Computed values

- Li2In2GeS6 (space group Cc): DFT-r2SCAN (remark: signs depend on the cell's orientation) bare electronic contribution to r11 -0.95 pm/V, bare electronic contribution to r53 0.80 pm/V, bare electronic contribution to r31 0.75 pm/V, bare electronic contribution to r33 0.86 pm/V, bare electronic contribution to r51 -0.29 pm/V, bare electronic contribution to r23 -0.45 pm/V
- K3LiP2O7 (space group C2221): DFT-r2SCAN (remark: signs depend on the cell's orientation) bare electronic contribution to r41 -0.03 pm/V, bare electronic contribution to r52 -0.03 pm/V, bare electronic contribution to r63 -0.03 pm/V
- SrAl2Te4 (space group I422): r2SCAN and r2SCAN+rVV10 (remark: signs depend on the cell's orientation) bare electronic contribution to r41 0.00 pm/V
- Mg2AlSbO6 (space group R3): DFT-r2SCAN (remark: signs depend on the cell's orientation) bare electronic contribution to r13 0.00 pm/V, bare electronic contribution to r33 0.55 pm/V, bare electronic contribution to r22 -0.34 pm/V, bare electronic contribution to r11 -0.22 pm/V, bare electronic contribution to r41 0.00 pm/V, bare electronic contribution to r51 0.00 pm/V